DFT results

Task: estimate the DD-RSH-CAM result for a ruthenium interstitial defect (Ruᵢ) in luzonite AlAs₄Ga₃ [No. 215] (ordered alloy) (remark: a lower state may be missing; less sure for a partly filled d or f shell; this method missed its lab check).
Answer: transition level above valence band (+1/0) 0.63 eV and transition level below conduction band (+1/0) 1.26 eV

Task: estimate the r2SCAN meta-GGA result for the tungsten–vacancy complex (WHf–VHf) in monoclinic hafnium oxide (overall spin moment 2 μB when the defect charge is +2, 1 μB when it is +1) (remark: the same atoms are lower as another defect; the pair isn't bound at some charges; this method missed its lab check).
Answer: transition level above valence band (+2/+1) 0.17 eV and transition level below conduction band (+2/+1) 4.41 eV

Task: estimate the HSE06 hybrid DFT result for P on N's site in free-standing monolayer ZrNCl (β) (remark: one charge is never the lowest in HSE06 (negative U); such values missed their lab check).
Answer: transition level above valence band (+2/+1) 1.91 eV, transition level below conduction band (+2/+1) 0.98 eV, transition level relative to the vacuum level (+2/+1) -5.52 eV, transition level above valence band (+1/0) 0.83 eV, transition level below conduction band (+1/0) 2.06 eV and transition level relative to the vacuum level (+1/0) -6.60 eV

Q: What does r2SCAN meta-GGA give for interstitial Co in amorphous GeSe (mean of per-cell minimum-energy sites) (remark: not checked against measurements; a learned potential made the glass; charge or spin leaves the guest in some cells)?
A: The transition level above valence band (+2/+1) is 0.19 eV.